compound & system & theory & remark & ΔE$_B$(Ti 2p3/2) relative to the substrate line [eV] & ΔBE_initial(Ti 2p3/2) vs. substrate peak [eV] & final-state (screening) contribution to the Ti 2p3/2 binding energy shift from the substrate line [eV] \\
\hline
clean TiN(100) surface & surface Ti atom (bonded to 5 N, and to F of the adsorbate; level with the adsorbate-free surface's top heavy atom; Ti-N 2.08 to 2.18 Å, Ti-adsorbate F 2.07 Å; one of 2 alike) beside intact adsorbed WF6, adsorbed at an areal density of 0.86/nm² & r2SCAN ΔSCF on r2SCAN+rVV10 geometries & its lab check passed, but had no case like this & 0.13 & 0.10 & 0.03 \\